First-principles data

At the r2SCAN on HSE06 geometries level, the Ta–Sc complex (Ta<sub>Hf</sub>–Sc<sub>Hf</sub>) in ordered Hf<sub>0.5</sub>Zr<sub>0.5</sub>O<sub>2</sub> (space group Pc, no. 7) (polar orthorhombic phase, alternating Hf/Zr (001) layers, charge state -1, S = 1/2, approximately C1 symmetry) shows a total spin population on the Hf atoms of 0.02 electrons, a total spin population on the O atoms of 0.23 electrons, a total spin population on the Sc atoms of 0.00 electrons, a total spin population on the Ta atoms of 0.64 electrons and a total spin population on the Zr atoms of 0.11 electrons.
At the HSE06 level, the vacancy–Zr complex (V<sub>Al</sub>–Zr<sub>Al</sub>) in AlN (charge 0, spin 1, about Cs symmetry, nucleus: Zr with 5 N at 1.95 to 2.57 Å, part of the defect, 4.27 Å from the atom with the most spin) (remark: the isotropic part is numerically unsure by about 3 MHz; the isotropic part lacks core polarization) shows a ⁹¹Zr hyperfine interaction tensor eigenvalue closest to zero of 0.18 MHz, an intermediate-magnitude principal value of the ⁹¹Zr hyperfine tensor of 0.75 MHz and a largest-magnitude principal value of the ⁹¹Zr hyperfine tensor of 1.07 MHz.
According to r2SCAN ΔSCF on r2SCAN+rVV10 geometries, an F atom (bonded to Hf of the surface) of reacted SiF4 (split into F3Si (on Hf and O) and F (on Hf)) on fluorinated m-HfO<sub>2</sub>(001) with 7.6 bridging F/nm² (surface coverage 0.95 nm⁻²) (remark: its lab check passed, but had no case like this; one of several forms of this termination; the surface is metastable, as it has a lower form; other products may be lower) has a F 1s binding energy (referenced to the vacuum level of the adsorbate-free surface, calibrated to one measured line) of 689.89 eV.
At the r2SCAN level, P substituting for Si at the coincidence interface of tetragonal WSi2(110) with Ta-terminated WC-type TaN(0001) (one solute atom per 0.71 nm², matched at 4:9 surface cells, rotated by 0.2°, TaN strained by 3.1% and 2.3%) (remark: this method missed its lab check; an idealized interface, with no sites tried inside the TaN; the host has moments that may be an artifact; the conductor would break within itself first) shows a change in Griffith work of interfacial separation per solute atom (Rice-Wang, negative if embrittling), solute on the TaN fracture surface of -1.45 eV and an areal change in work of separation caused by the solute (negative if embrittling), solute on the TaN fracture surface of -0.33 J/m^2.
At the PW6B95-D3(BJ)//ωB97X-D3(BJ) level, gaseous Mo(CH3)2Cl2 (remark: the singlet is spin-contaminated, so the true gap may be twice this) shows a singlet–triplet gap (E<sub>S</sub> − E<sub>T</sub>) of 36.8 kJ/mol.
According to RPBE//rev-vdW-DF2, Cl adatom on Si-terminated Mo<sub>3</sub>Si(110) at an Si precoverage of 5.9 nm⁻² (periodic surface cell of 1.35 square nanometres) (remark: the same calculation in rev-vdW-DF2 missed its lab check on clean surfaces) has an E<sub>ads</sub> (negative if bound) of -2.60 eV and an adsorption energy penalty vs. the clean surface (positive = weaker binding) of 0.27 eV.
At the optB88-vdW on rev-vdW-DF2 geometries level, an ordered monolayer of the amine C4H11N (R-NH2 → RNH2*, R = butyl) on clean Ta-terminated θ-TaN(0001) (coverage 3.84 molecules nm⁻², 2 per surface cell) (remark: not checked against measurements; the uncoated surface has a lower, rebuilt form) shows a reaction energy per molecule relative to the uncoated surface and gas-phase molecules (negative = favorable) of -1.50 eV.
According to r2SCAN, a Zn atom (neighbours O at 1.89, 1.95 and 1.99 Å; H at 1.76 Å; nearest metal Zn at 2.77 Å; 1.76 Å from the defect) at an O vacancy with one H 3.6 Å away (charge -1; as H on metal; the missing O was bonded to 2 In and 1 Zn; the metals nearest to the vacant site are In at 1.6 Å, In at 2.1 Å, In at 2.2 Å, Zn at 2.6 Å and Zn at 3.1 Å) in amorphous In-Ga-Zn-O (In:Ga:Zn = 3:1:1) (remark: such values missed their lab check; a learned potential made the glass; it may ionize in a larger cell; metals trap two of the electrons, and in HSE06 such forms are almost never as stable as charge +1) has a ⁶⁷Zn quadrupolar coupling constant C_Q of -24.2 MHz and a η<sub>Q</sub> of 0.85.
At the ωB97M-V/SMD//B3LYP-D4 level, the reaction of H<sub>3</sub>O⁺(aq) with the SiO<sub>2</sub> model cluster Si(OH)<sub>3</sub>-OSi(OH)<sub>3</sub> that hydrolyzes the Si–O bond (explicit solvation by 6 further H2O, 1 mol dm⁻³ etchant, by an associative mechanism) (remark: this method missed its lab check; probably too high, as the hydronium must stay beside the bond) shows an E<sub>elec</sub>(RC) rel. to isolated reactants of -68.9 kJ/mol, an electronic energy of the first transition state (Si-O bond formation) relative to the separated reactants of -23.4 kJ/mol, an E<sub>elec</sub> rel. to isolated reactants (INT, adduct) of -33.6 kJ/mol, an electronic energy of transition state 2, where the silicon–oxygen bond breaks and 2 hydrogen transfers occur, relative to infinitely separated reactants of 9.7 kJ/mol and an electronic energy ΔE of the product complex referenced to the free reactants of -49.4 kJ/mol.
According to TASK, Al vacancy near the amorphous Al<sub>2</sub>O<sub>3</sub>/amorphous InGaZnO<sub>4</sub> interface (a-Al<sub>2</sub>O<sub>3</sub> side of interface 1, d = 1.8 Å) (remark: one site in one model; a metastable level in HSE06; the glass itself may hold the carrier; includes a wider rearrangement of the stack; the same calculation in HSE06 missed its lab check) has a -1/-2 trap level above the valence band edge of amorphous InGaZnO<sub>4</sub> of 0.33 eV.
According to HSE06 on r2SCAN geometries, BAs (space group F-43m) doped with Si to 2.3×10²¹ cm⁻³ (6.25% substitution of As) (periodic dopants in the neutral charge state, lattice vectors of the r2SCAN-relaxed undoped host, spin-orbit effects omitted) (remark: this method missed its lab check) has a calculated change in the gap between the host-like VBM and CBM on doping of -0.150 eV.
According to r2SCAN+rVV10, a shorted capacitor of polar (Pca21) Hf0.5Zr0.5O2 (001) between Nb(110) electrodes (8 cation planes thick, ordered alloy, bcc Nb strained to fit the film, abrupt single-domain model, polarization counted from cubic fluorite, polarized from bottom to top, with one O moved from the film's outermost layer into the electrode at the top interface, one per 79 Å², neutral cell, planes counted from the interface that the polarization points away from) (remark: not checked against measurements) has a Fermi-level-referenced band shift from the defect at cation plane 7 of -0.03 eV and a Fermi-level-referenced band shift from the defect at cation plane 8 of 0.06 eV.